{"formula": "ZrS2", "sg": "R-3m", "case": "at 1.5 GPa", "xc": "PET-OMAD-S+D3(BJ) (machine-learned potential)", "lowest optical phonon at the zone centre (negative if imaginary) [cm⁻¹]": 171.4}